1. the reaction CH2OH* → HCHO* + H* on Si-terminated NbSi2(10-12): RPBE//rev-vdW-DF2 (remark: not checked against measurements; the surface itself rearranges) energy change of the surface reaction, each species adsorbed on its own -0.50 eV